First-principles data

the NiAl(110) surface carrying 4.3 adsorbed oxygen atoms per nm², with no adsorbates beforehand (A = 0.92 nm² per surface cell) was studied in r2SCAN+rVV10 (remark: from a provisional projection), where its mean O-Ni ICOHP (added O bonded to 2 Al and 1 Ni) equals -2.12 eV, its mean O-Ni bond order ICOBI (added O bonded to 2 Al and 1 Ni) equals 0.27, its mean O-Al ICOHP (added O bonded to 2 Al and 1 Ni) equals -6.15 eV and its mean O-Al bond order ICOBI (added O bonded to 2 Al and 1 Ni) equals 0.60.